Computed values

compound & space group & system & functional & remark & result \\
\hline
uncovered (0001) face of ruthenium & - & C atom (in C14H18Ru; bonded to H and 2 C, and to Ru of the surface; C-C 1.44 Å, C-surface Ru 2.26 Å; one of 2 alike) of reacted Ru(EtCp)2 (rearranged), adsorbate coverage of 0.99 per nm² & r2SCAN on r2SCAN+rVV10 geometries & other products may be lower & C Bader charge (ground state) -0.14 e; Q_Bader of C (final state, incl. core-hole charge) -1.22 e; extra electrons in the adsorbate's Bader volumes with the core hole relative to the ground state (overestimate of charge transfer) 0.84; CLS_max − CLS_min for C 1s over like atoms (initial state) 0.22 eV \\
α-quartz SiO2(10-10) with 7.6 vicinal OH/nm² & - & C atom (bonded to 3 H and Al; C-Al 1.96 Å) of intact adsorbed AlMe2Cl, adsorbate coverage of 0.76 per nm² & r2SCAN on r2SCAN+rVV10 geometries & - & C Bader charge (ground state) -0.67 e; Q_Bader of C (final state, incl. core-hole charge) -1.37 e; extra electrons in the adsorbate's Bader volumes with the core hole relative to the ground state (overestimate of charge transfer) 0.08 \\
4H-SiC & P63mc & vanadium (V, which isn't a vacancy) on Si's site next to interstitial C, 4H polytype, charge -1, on the Si site with 4 C at 1.88 to 1.89 Å and the C site with 4 Si at 1.89 Å, atom: C with 3 Si at 1.81 to 1.83 Å and 1 V at 2.01 Å, 2.0 Å from the defect & DFT-r2SCAN & - & net Bader charge on C in the ground state -2.56 e; C Bader charge variation ΔQ with respect to the perfect lattice 0.17 e \\
bare amorphous Al2O3 substrate & - & C atom (in C3H9Si; bonded to 3 H and Si; one of 3 alike) of reacted SiMe3Cl (split into C3H9Si (on O) and Cl (on Al)), adsorbate coverage of 0.90 per nm² & r2SCAN on r2SCAN+rVV10 geometries & one small patch, and a learned potential made the glass; other products may be lower & C Bader charge (ground state) -0.79 e; Q_Bader of C (final state, incl. core-hole charge) -1.42 e; extra electrons in the adsorbate's Bader volumes with the core hole relative to the ground state (overestimate of charge transfer) 0.07; CLS_max − CLS_min for C 1s over like atoms (initial state) 0.19 eV \\